Calculated properties

## clean Rh(111) surface, C atom (bonded to 2 C, and to 2 Rh of the surface) of intact adsorbed dicobalt hexacarbonyl tert-butylacetylene, surface concentration Γ = 1.01 nm⁻²
r2SCAN+rVV10 results
remark: partly dissociated, with a bond stretched by over 18%; at best metastable, as a reacted form is lower
shortest C–C bond length: 1.40 angstrom
max. C-C bond distance: 1.53 angstrom
d$_{min}$(C_ads–Rh_surf): 2.02 angstrom
length of the longest bond from carbon to surface rhodium: 2.21 angstrom
height relative to the topmost heavy atom of the surface before adsorption: 1.8 angstrom

## β-Si$_3$N$_4$(0001) termination carrying 6.0 NH$_2$ + 6.0 NH per nm², C atom (in a molecule with no bond to the surface; bonded to 3 C and Hf; one of 2 alike) of intact adsorbed Hf(MeCp)2Me(OMe), surface concentration Γ = 0.67 nm⁻²
r2SCAN+rVV10 results
shortest C–C bond length: 1.42 angstrom
max. C-C bond distance: 1.49 angstrom
d_C-Hf: 2.55 angstrom
height relative to the topmost heavy atom of the surface before adsorption: 3.8 angstrom

## hydroxylated monoclinic ZrO2(-111), with 4.5 bridging OH per nm², C atom (bonded to 3 C and Ru; one of 2 alike) of intact adsorbed Ru(EtCp)2, coverage 0.75 per nm²
r2SCAN+rVV10 results
shortest C–C bond length: 1.43 angstrom
max. C-C bond distance: 1.50 angstrom
d_C-Ru: 2.18 angstrom
height relative to the topmost heavy atom of the surface before adsorption: 4.3 angstrom